BaSrZrTiO6 [Pmmm] by PBE (remark: doubtful: the cell and its end members may not have kept one structure) -> enthalpy of mixing ΔH$_{mix}$ from the P4/mmm end members Ba$_2$ZrTiO$_6$ and Sr$_2$ZrTiO$_6$ 2.529 meV/atom